{"compound": "benitoite-type BaSi₄O₉", "system": "arsenic at the silicon position (AsSi), 6k site at (0.45, 0.03, 0.25)", "method": "r2SCAN with HSE06 band edges", "zero-phonon transition energy for electron capture by the q = 0 defect [eV]": 3.13, "relaxation energy E_rel (electron capture, initial charge 0) [eV]": 1.93, "mean phonon energy E_ph for capture of an electron by the 0 charge state [meV]": 71, "Huang–Rhys factor S (lower bound, electron capture, q = 0)": 27.0, "classical barrier for electron capture by multiphonon emission at a center of charge 0 [eV]": 0.19, "photoluminescence peak energy for radiative recombination of a conduction-band electron with the defect in charge state 0 [eV]": 1.21}
{"compound": "triclinic In4 O12 Sn3", "space_group": "No. 1", "system": "aluminum at the tin position (AlSn), at (0.4, 0.69, 0.86), Wyckoff 1a", "method": "r2SCAN with HSE06 band edges", "zero-phonon transition energy for electron capture by the q = 0 defect [eV]": 1.36, "relaxation energy E_rel (electron capture, initial charge 0) [eV]": 0.99, "mean phonon energy E_ph for capture of an electron by the 0 charge state [meV]": 53, "Huang–Rhys factor S (lower bound, electron capture, q = 0)": 18.7, "classical barrier for electron capture by multiphonon emission at a center of charge 0 [eV]": 0.04}
{"compound": "tetragonal F1 Na5 Nd4 O16 Si4", "space_group": "No. 82", "system": "zirconium at the neodymium position (ZrNd)", "method": "r2SCAN with HSE06 band edges", "remark": "further charges may be stable", "zero-phonon line energy E_ZPL for capture of a hole by the defect with charge 0 [eV]": 5.30, "lattice reorganization energy λ (h⁺ capture, initial q = 0) [eV]": 1.26, "average phonon energy for hole capture in charge state 0 [meV]": 68, "Huang–Rhys factor S (lower bound, hole capture, q = 0)": 18.7, "classical hole capture barrier (q = 0) [eV]": 3.22, "E_em (radiative h⁺ capture, initial charge 0) [eV]": 4.04}
{"compound": "CaZrV2O8", "space_group": "I-4m2", "system": "Nb on Zr's site", "method": "r2SCAN with HSE06 band edges", "zero-phonon line energy E_ZPL for capture of a hole by the defect with charge 0 [eV]": 3.14, "lattice reorganization energy λ (h⁺ capture, initial q = 0) [eV]": 0.50, "average phonon energy for hole capture in charge state 0 [meV]": 96, "Huang–Rhys factor S (lower bound, hole capture, q = 0)": 5.1, "classical hole capture barrier (q = 0) [eV]": 3.53, "E_em (radiative h⁺ capture, initial charge 0) [eV]": 2.65}